Computed values

Formula  Case  Method  Remark  Molecular adsorption energy (negative if bound) [eV]
a-HfO2 (6.7 OH/nm²)  HfCl4 adsorbed on a full inhibitor layer of butyl(dimethylamino)dimethylsilane (bound by SiMe2(nBu)(NMe2) + H* → SiC6H15* + C2H7N; 2.5 per nm²), less one molecule per cell,, slab cell with a surface area of 1.19 nm²  ωB97M-V//r2SCAN+rVV10  not checked against measurements; includes a rearrangement of the surface; one patch of a glass that a learned potential made  -1.80